Computed values

optB88-vdW//rev-vdW-DF2 gives *SiCl$_3$I → *SiCl$_2$I + *Cl on the Co/Si-terminated CoSi(100) facet (remark: the same calculation in rev-vdW-DF2 missed its lab check; DFT didn't follow the whole path) an activation energy from the adsorbed reactant of 0.21 eV and an E$_a$,app (from the gas-phase reactant) of -0.87 eV.
scalar-relativistic Hartree-Fock predicts that an isolated pair of neutral He and Nb atoms (lowest electronic state found, relative to the separate atoms) (remark: not checked against measurements) has an interaction energy at a separation of 2.2 Å of 0.218 eV.
r2SCAN meta-GGA predicts that an In atom (neighbours O at 2.06, 2.09, 2.12, 2.19 and 2.32 Å; nearest metal In at 3.06 Å; 2.27 Å from the defect) at an O vacancy (charge +2; the missing O was bonded to 3 In; nearest metals In at 2.3 Å, In at 2.6 Å, In at 2.6 Å, Zn at 2.9 Å and In at 2.9 Å) in amorphous mixed oxide of indium, gallium and zinc in the atomic proportions 5:1:3 (remark: such values missed their lab check, which had only other elements; a learned potential made the glass) has an indium-115 quadrupolar coupling C_Q of -216 MHz and an asymmetry parameter of the nuclear quadrupole interaction of 0.43.
HSE06 ΔSCF on r2SCAN+rVV10 geometries predicts that a Si atom (in Cl5Si2; bonded to 2 Cl and Si, and to Si of the surface) of the adsorbed product of the step Si-H* + Si2Cl6 → Si-Si(SiCl3)Cl2* + HCl (SiCl3 = trichlorosilyl) on dimerized Si(100) (2×1) with a monolayer of H, one on each dimer atom (θ = 0.85 nm⁻²) (remark: not checked against measurements; the product may have lower forms) has a Si 2p3/2 BE shift (reference: Si attached to Si and 3 Cl in Si$_2$Cl$_6$ vapor) of -2.90 eV.